DFT results

compound  symmetry  system  theory  remark  result
CaMn₂Bi₂  P3̄m1  Mn-site Ag (Ag_{Mn}), 1/12 substitution  LDA  doubtful: the moment doesn't fit the electron count, so bands are partly filled on this k-mesh  net spin moment of the cell 4.987 μB; largest spin moment on one atom 4.505 μB
VSn₃S₄Se₄  P2/m  S-site Te (Te_{S}) (next to 3 Sn), 1/8 substitution  HSE06+D3(BJ)  -  net spin moment of the cell 2.017 μB; largest spin moment on one atom 1.541 μB
ZnWO4  P2/c  As substituting for W, 1 in 4  r2SCAN+rVV10  -  net spin moment of the cell 1 μB; largest spin moment on one atom 0.245 μB
ScZnGaO₄  R3m  O-site P (P_{O}) (next to 3 Sc and 1 Zn), 1/16 substitution  PBEsol  -  net spin moment of the cell 1 μB; largest spin moment on one atom 0.282 μB
CrGa₂AlO₆  R3  neutral Ga vacancy (V_{Ga}) (site 2 of 2), 40-atom host supercell  PBEsol  -  net spin moment of the cell 9 μB; largest spin moment on one atom 1.935 μB
α-CaF₂  -  Ca-site Ni (Ni_{Ca}), 1/8 substitution  r2SCAN  -  net spin moment of the cell 2 μB; largest spin moment on one atom 1.789 μB
RbKZnGe  Amm2  neutral Zn vacancy (V_{Zn}), 32-atom host supercell  HSE06  doubtful  net spin moment of the cell 0.000 μB
In₂Ga₆Se₇S  P3m1  Se-site As (As_{Se}) (site 3 of 7), 1/21 substitution  rVV10  doubtful  net spin moment of the cell 0.116 μB; largest spin moment on one atom 0.026 μB
MnTiF6  Fm-3m  neutral He interstitial, 32-atom cell  r2SCAN+rVV10  -  net spin moment of the cell 20 μB; largest spin moment on one atom 4.392 μB
CuAlBr4  P-42c  Sn substituting for Al, 1 in 4  LAK  doubtful  net spin moment of the cell 1 μB
Hg₂Mo₂O₇  P1̄  Hg-site K (K_{Hg}) (site 2 of 2), 1/8 substitution  PBEsol  -  net spin moment of the cell 1 μB; largest spin moment on one atom 0.193 μB
Ti2Pt2Se5Te3  P3m1  Bi substituting for Te (site 2 of 3), 1 in 9  HSE06+D3(BJ)  -  net spin moment of the cell 0.570 μB; largest spin moment on one atom 0.234 μB
Cd₃Hg₂SeTe₄  R3m  Te-site As (As_{Te}) (next to 1 Cd and 3 Hg), 1/16 substitution  BEEF-vdW  doubtful: the moment doesn't fit the electron count, so bands are partly filled on this k-mesh  net spin moment of the cell 0.621 μB; largest spin moment on one atom 0.059 μB
Ir₇Co  Fm3̄m  Co-site Pd (Pd_{Co}), 1/4 substitution  r2SCAN  doubtful  net spin moment of the cell 11.56 μB
beta-CrAsO₄  -  Cr-site Pb (Pb_{Cr}), 1/8 substitution  PBEsol+U  -  net spin moment of the cell 20 μB; largest spin moment on one atom 2.900 μB
SrRuOsO₆  P312  O-site N (N_{O}), with 16.7% nitrogen  r2SCAN  -  net spin moment of the cell 1 μB
Cu₂MnZrS₄  Fmm2  Mn-site Fe (Fe_{Mn}), 1/4 substitution  DD-r2SCANH  -  net spin moment of the cell 1 μB; largest spin moment on one atom 4.225 μB
Tl₂SiSe₃  P1̄  neutral Se-on-Tl antisite (Se_{Tl}) (8-fold site), 36-atom host supercell  optB86b-vdW  doubtful  net spin moment of the cell 0.999 μB; largest spin moment on one atom 0.256 μB
CuSiO₃  Pmma  Si-site Sn (Sn_{Si}), 1/6 substitution  PBEsol  not the ground state  net spin moment of the cell 6 μB; largest spin moment on one atom 0.695 μB
RuCo₃  P6̄m2  neutral Ru vacancy (V_{Ru}), 36-atom host supercell  PBEsol  doubtful  net spin moment of the cell 36.66 μB
ilmenite-type CaSnO₃  -  Ca-site Gd (Gd_{Ca}), with 12.5% gadolinium  r2SCAN  doubtful  net spin moment of the cell 7.014 μB; largest spin moment on one atom 6.907 μB
ZnMn₂SnO₆  R3  O-site N (N_{O}) (3-fold site), 1/24 substitution  LDA  -  net spin moment of the cell 31 μB; largest spin moment on one atom 4.370 μB
MnO  R3̄m  Mn-site Bi (Bi_{Mn}), (0001)-oriented, in-plane biaxial strain of -3.6%, 1 of 14 sites doped  LDA  doubtful: the moment doesn't fit the electron count, so bands are partly filled on this k-mesh  net spin moment of the cell 4.541 μB; largest spin moment on one atom 4.483 μB
Mg₂IrCuO₆  R3  Cu-site Ni (Ni_{Cu}), 1/4 substitution  HSE06  -  net spin moment of the cell 1 μB; largest spin moment on one atom 1.654 μB
SrFeGa₄  Pmma  Ga-site Al (Al_{Ga}) (4-fold site), 1/16 substitution  HSE06  doubtful: a label or description may not fit the structure that was computed  net spin moment of the cell 7.789 μB
ZnTiSiO₅  Cc  Zn-site Al (Al_{Zn}), 1/4 substitution  PBEsol  -  net spin moment of the cell 1 μB; largest spin moment on one atom 0.328 μB
NpOSe  P4/nmm  Se-site S (S_{Se}), 1/8 substitution  r2SCAN  -  net spin moment of the cell 24.02 μB; largest spin moment on one atom 2.813 μB
LaYO₃  P6̄m2  neutral Y vacancy (V_{Y}), 30-atom host supercell  MS-PBEl  -  net spin moment of the cell 3 μB; largest spin moment on one atom 0.214 μB
Fr₂RbGaF₆  Fm3̄m  neutral F vacancy (V_{F}), 30-atom host supercell  PBEsol  -  net spin moment of the cell 1 μB; largest spin moment on one atom 0.131 μB
Sc₂InN₃  C2/c  neutral Sc vacancy (V_{Sc}) (site 1 of 2), 36-atom host supercell  r2SCAN  doubtful: the moment doesn't fit the electron count, so bands are partly filled on this k-mesh  net spin moment of the cell 2.884 μB; largest spin moment on one atom 0.358 μB
In₂GaPSb₂  P3m1  neutral Ga-on-P antisite (Ga_{P}), 24-atom host supercell  r2SCAN+D3(BJ)  doubtful: the moment doesn't fit the electron count, so bands are partly filled on this k-mesh  net spin moment of the cell 0.555 μB; largest spin moment on one atom 0.066 μB
Ga₂Se₂Te  I4₁md  Ga-site Cr (Cr_{Ga}), 1/16 substitution  PBEsol  -  net spin moment of the cell 3 μB; largest spin moment on one atom 2.792 μB